* monoclinic NiPdAg2O4 [P2/m, No. 10], ε_biax = +2% in the (001) plane: vdW-DF-cx volume 12.7 Å³ per atom
* orthorhombic WSbO4 [Pnc2, No. 30]: PET-OMAD-S (machine-learned potential) (remark: doubtful: it relaxed to a cell whose proportions differ from the given one's by over 8%) volume 13.0 Å³ per atom
* orthorhombic Hf2WPd [Cmmm, No. 65]: r²SCAN volume 18.1 Å³ per atom
* tetragonal Zr2RuIn [P4/mmm, No. 123]: optB86b-vdW volume 19.7 Å³ per atom